First-principles data

When a 2D sheet of molybdenum diselenide is calculated with PBEsol, the ionization energy is 5.37 eV.
We ran revPBE on a 2D sheet of SnZrS$_{4}$ and found that its ionization energy is 6.46 eV.